{"compound": "ScAlO3", "space_group": "R3c", "method": "LAK", "mh* (harmonic average over directions) [m0]": 1.157}
{"compound": "Ba2ScTaO6", "space_group": "Pmm2", "method": "LDA", "remark": "doubtful", "mh* (harmonic average over directions) [m0]": 1.589}